First-principles data

Calculations on a scandium atom occupying a cadmium lattice site in zincblende cadmium telluride (charge +1, atom: Te with 1 Sc at 2.81 Å and 3 Cd at 2.90 Å, 2.8 Å from the defect) with r²SCAN ΔSCF (remark: such values missed their lab check, which had only other elements) yield a core-level Te 3d binding-energy shift (relative to the perfect crystal) of 0.37 eV, an initial-state part of the Te 3d shift (relative to the perfect crystal) of 0.30 eV and a final-state (screening) part of the Te 3d shift (relative to the perfect crystal) of 0.07 eV.
With PBEsol ΔSCF on r²SCAN geometries, we obtain for Be on Ga's site next to Te on As's site in zinc-blende GaAs in F-43m (charge 0, atom: Te with 1 Be at 2.51 Å and 3 Ga at 2.67 Å, part of the defect) (remark: such values missed their lab check, which had only other elements; one k-point can split like atoms by about 0.3 eV) a core-level Te 3d binding-energy shift (relative to Te on As's site at charge +1) of -0.31 eV.
Calculations on a defect pair of a phosphorus vacancy defect and a tellurium atom occupying a phosphorus lattice site in zincblende gallium phosphide (charge 0, atom: Te with 4 Ga at 2.63 to 2.99 Å, part of the defect) with PBEsol ΔSCF on r²SCAN geometries (remark: such values missed their lab check, which had only other elements; one k-point can split like atoms by about 0.3 eV) yield a core-level Te 3d binding-energy shift (relative to Te on P's site at charge +1) of -0.47 eV.